r2SCAN run on tetragonal Ce2N2Te (No. 139) finished: ρ = 7.08 g cm⁻³, cohesive energy E_c = 5.75 eV/atom
HSE06 run on NaNbB2O6 (Cc) finished: theoretical band gap = 4.96 eV
r2SCAN run on cubic Sr2PdAu (No. 225) finished: volume = 26.6 A^3/atom
r2SCAN run on cubic La3ThN4 (No. 221) finished: volume = 18.2 A^3/atom
PBE run on hexagonal YMgIn (No. 189) finished: formation energy = -0.43 eV/atom
r2SCAN run on tetragonal Th2Hf2GeSb (No. 107) finished: formation energy = -0.64 eV/atom
RPBE harmonic vibrations run on −0.2% strained Pt/Re/Ru(0001) at 190 °C finished: ν(M–CO) of atop CO = 449 1/cm, ν(C–O) of atop CO = 2064 1/cm
r2SCAN run on tetragonal La2ThGe2 (No. 127), (110) surface plane finished: electron work function = 2.99 eV
r2SCAN run on monoclinic KBi2CuS4 (No. 11) finished: net magnetization = 0.00 μB per atom
r2SCAN run on orthorhombic Ra2WO5 (No. 62) finished: net magnetization = 0.00 μB per atom
PBE hop and exchange barriers with kinetic Monte Carlo run on Al epilayer grown at 100 monolayers/s on a −2%-strained Al(100) substrate held at 385 K finished: atoms incorporated in the seed via site exchange = 0.0 %
VASP (PBEsol) run on beryllium-doped BP with a dopant concentration of 10^18.82 cm⁻³, annealed at 700 °C after growth at 1100 °C, an anion share of 0.3 and a hydrogen partial pressure of 10^−1 bar finished: log₁₀ of the hole density in cm⁻³ = 18.62, log10 of the compensating charge density in cm⁻³ = 12.08, log10 concentration at the solubility limit (at./cm³) = 19.78, dopant supersaturation = -0.418 eV
r2SCAN run on orthorhombic La2Rh2InSnGe2 (No. 71) finished: theoretical band gap = 0.00 eV
Tsu-Esaki tunnelling with the PBEsol/HSE06 barrier and PBEsol band mass run on HfN/2.6 nm HfO2/0.5 nm SiO2 gate stack whose O layer contains 2 C and 1 N and whose second atomic layer contains 2 vacancy site(s) finished: log₁₀ J_g = -4.29 A/cm²
r2SCAN+rVV10 run on orthorhombic BeInF3 (No. 57) finished: net magnetization = 0.00 μB per atom
r2SCAN run on orthorhombic CaRuSi (No. 62) finished: volume = 17.8 A^3/atom
Our DFT code (PBEsol) run on Si: silicon with 1 As and 1 C added, and 3 Si removed, structure d05191 finished: energy relative to the starting structure = -0.47 eV
r2SCAN+rVV10 run on orthorhombic BaCS3 (No. 33) finished: ρ = 3.54 g cm⁻³, decomposition energy (negative if stable) = 139 meV/atom, cohesive energy E_c = 4.75 eV/atom
r2SCAN run on tetragonal PaPt3Ge (No. 107) finished: formation energy = -0.84 eV/atom
r2SCAN+rVV10 run on cubic PtPbBi (No. 216) finished: volume = 25.6 A^3/atom
Our DFT code (r2SCAN) run on SnO, doped with 10^19.2 cm⁻³ Tl, grown at 650 °C with anion share 1 finished: log₁₀ of the hole density in cm⁻³ = 19.44, log10 of the compensating charge density in cm⁻³ = 13.57
r2SCAN+rVV10 run on rock-salt yttrium monoxide, (331) surface plane finished: electron work function = 3.23 eV
HSE06 run on vacancy-ordered double perovskite Rb2TiI6 finished: theoretical minimum direct energy gap = 1.74 eV
r2SCAN run on trigonal nickel disulfide (No. 164), (0001) surface plane, NM calculation finished: IP = 5.92 eV